Formula  Space group  Case  Functional  Remark  Binding energy of the complex (positive if association is favoured) [eV]
cubic Cu  #225  Cl_Cu–S_Cu defect pair, 108-site supercell, 3.03 Å apart, on lattice sites 2.53 Å apart, sharing no host neighbours  r²SCAN  this method missed its lab check on indium's pairs in Cu and Ag; the interaction reaches far, so further shells and periodic images may matter  0.494